First-principles data

Task: estimate the HSE06 result for trigonal NaSrCeBr6 (P-31c, trigonal).
Answer: calculated minimum direct band gap 4.82 eV

Task: estimate the HSE06 result for monoclinic Sr2ScIrO6 (C2/m, monoclinic).
Answer: calculated minimum direct band gap 1.09 eV

Q: What does HSE06 give for orthorhombic Fr2S3 (Cmc2_1, orthorhombic)?
A: The calculated minimum direct band gap is 2.45 eV, the calculated band gap including spin-orbit coupling is 2.35 eV and the calculated minimum direct band gap with spin-orbit coupling is 2.45 eV.

Task: estimate the HSE06 result for monoclinic Co(AsF3)2(AsF6)2 (P2_1/c, monoclinic).
Answer: calculated minimum direct band gap 5.30 eV

Q: What does HSE06 give for cubic ScIrTe (F-43m, cubic)?
A: The calculated minimum direct band gap is 0.12 eV and the calculated band gap including spin-orbit coupling is 0.00 eV.

Task: estimate the HSE06 result for CoF2 (Fm-3m).
Answer: calculated minimum direct band gap 5.78 eV

Task: estimate the HSE06 result for tetragonal KInBrCl (P4mm, tetragonal).
Answer: calculated minimum direct band gap 2.05 eV and calculated band gap including spin-orbit coupling 2.02 eV

Q: What does HSE06 give for rhombohedral DyHI2 (R3m, rhombohedral) (remark: 4f levels left out)?
A: The calculated minimum direct band gap is 3.96 eV, the calculated band gap including spin-orbit coupling is 3.49 eV and the calculated minimum direct band gap with spin-orbit coupling is 3.78 eV.